Simulation summary

Y2ScPt6Pd3 (C2/m), -1.5% (010) biaxial strain
functional: PET-MAD-S 1.6 (machine-learned potential)
lowest zone-centre optic mode frequency (negative when imaginary): 74.06 cm-1

HfTi2SiO8 (Cmm2), at 3 GPa
functional: DFT-PBEsol
remark: without LO-TO splitting
highest phonon wavenumber at q = 0 (without LO–TO splitting): 840 cm-1

LiTaRuGe (F-43m), on the lattice of LiTaRuSn
functional: DD-r2SCANH
calculated VBM–CBM gap: 1.1 eV

GaAl2As3 (C222)
functional: DFT (LDA)
ΔHf: -0.4 eV per atom

Cs2NaLiZn2O4 (Cm)
functional: DFT-HSE06
calculated VBM–CBM gap: 3.5 eV

WGa (Cmcm)
functional: DFT (LDA)
ΔHf: 0.2 eV per atom

SrCdAsI (R-3m), -1% (0001) biaxial strain
functional: rVV10
mean atomic volume: 33 Å³ per atom

Ti5Ir (Cmmm)
functional: MS-PBEl
remark: doubtful: it includes the strain energy of another functional's geometry
ΔHf: -0.4 eV per atom

Ca2Zn2AsS2Cl (Imm2)
functional: DFT-r2SCAN
remark: doubtful
direction-averaged optical dielectric constant: 6.964
directionally averaged long-wavelength refractive index: 2.639

MgZnSn2As4 (I-4)
functional: PET-OMat-S (machine-learned potential)
lowest zone-centre optic mode frequency (negative when imaginary): 57.16 cm-1
mean phonon thermal conductivity κph at a temperature of 300 K: 9.015 W/(m·K)
in-plane (⊥ c) lattice thermal conductivity at 300 K: 8.853 W/(m·K)
lattice contribution to the c-axis thermal conductivity at 300 K: 9.337 W/(m·K)
average κL at 300 K (isotopically pure): 9.207 W/(m·K)

wurtzite BP, [11-20] axis strained uniaxially by +3%
functional: DFT-r2SCAN
strain averaged over the two transverse directions: -0.246 %

Zr2C (P-31m)
functional: DFT-PBEsol
remark: doubtful
phonon-limited in-plane resistivity ρab at 300 K: 173.4 μΩ-cm
c-axis resistivity due to electron-phonon scattering at 300 K: 197.2 μΩ-cm
EPC constant λ: 1.394
mean free path of electrons at 300 K: 1.340 nm

ZnAl2SeTe3 (P1)
functional: DFT-r2SCAN
ΔHf: -0.7 eV per atom

TaVNb2W2C6 (Amm2)
functional: DFT-PBEsol
electronic DOS in a window of about ±0.4 eV centered on the Fermi energy: 0.463 states/eV per atom
Hill shear modulus: 215.9 GPa
E_VRH: 536.4 GPa
maximum zone-centre vibrational frequency of the computational cell: 684.1 cm-1
Hill-averaged Poisson ratio: 0.242
polycrystalline longitudinal sound velocity: 7.458 km s⁻¹

TaMoRu3Rh3 (P-6m2)
functional: PBEsol+DMFT
calculated VBM–CBM gap: 0.0 eV

B2AsSb (R3m), +0.8% (0001) biaxial strain
functional: DFT-r2SCAN
mean atomic volume: 16 Å³ per atom

HfTi3Si2C6 (P3m1)
functional: DFT-PBEsol
directionally averaged hole effective mass (harmonic mean): 1.650 m0
stiffness matrix element C11: 294.4 GPa
stiffness matrix element C12: 124.0 GPa
stiffness matrix element C13: 116.2 GPa
stiffness matrix element C33: 290.9 GPa

Sr2B2S5 (P1)
functional: DFT (LDA)
remark: doubtful: it includes the strain energy of another functional's geometry
ΔHf: -1.2 eV per atom

ScGaAl2N4 (Cmmm), at 16 GPa
functional: PET-OMat-S (machine-learned potential)
mean atomic volume: 9 Å³ per atom

GaAlP2 (R3m)
functional: DFT-HSE06
remark: doubtful: it includes the strain energy of another functional's geometry
ΔHf: -0.6 eV per atom

SrPbSn2O6 (R3), [0001] axis strained uniaxially by -1.6%
functional: DFT-PBEsol
remark: without LO-TO splitting
highest phonon wavenumber at q = 0 (without LO–TO splitting): 586 cm-1

MgZnO2 (P4/nmm), at a pressure of 1.5 GPa
functional: PBEsol+U
mean atomic volume: 9 Å³ per atom

Ga5Al2P4As3 (R3m)
functional: DFT-HSE06
remark: doubtful: it includes the strain energy of another functional's geometry
ΔHf: -0.5 eV per atom

MgCd3B8 (P6/mmm)
functional: MACE-MPA-0 (machine-learned potential)
stiffness matrix element C11: 295.9 GPa
stiffness matrix element C12: 123.1 GPa
stiffness matrix element C13: 68.11 GPa
stiffness matrix element C33: 106.8 GPa
stiffness matrix element C44: -17.00 GPa
maximum zone-centre vibrational frequency of the computational cell: 632.0 cm-1

CuPt-ordered Ga2PAs (R3m)
functional: PET-MAD-S 1.6+D3(BJ) (machine-learned potential)
mean atomic volume: 21 Å³ per atom

MgIn2Se4 (I-42m), +0.8% biaxial strain in the (110) plane
functional: DFT-HSE06
calculated VBM–CBM gap: 1.9 eV

Heusler TaCo2Al, -0.75% (001) biaxial strain
functional: EAM (force field)
lowest zone-centre optic mode frequency (negative when imaginary): 179.2 cm-1

AuGaSTe (Cc)
functional: DFT-r2SCAN
bulk modulus B0: 27 GPa

HfZrS4 (P2/m)
functional: SevenNet-0+D3(BJ) (machine-learned potential)
remark: without LO-TO splitting
highest phonon wavenumber at q = 0 (without LO–TO splitting): 339 cm-1

BaMgSe2 (Cmcm)
functional: DD-RSH-CAM
calculated direct gap Eg,dir: 3.570 eV

CdAs2O6 (P-31m), keeping the MgAs2O6 lattice
functional: DFT-HSE06
calculated VBM–CBM gap: 4.7 eV

SnGeO4 (Cmmm), +1.5% (001) biaxial strain
functional: r2SCAN+D3(BJ)
calculated VBM–CBM gap: 1.6 eV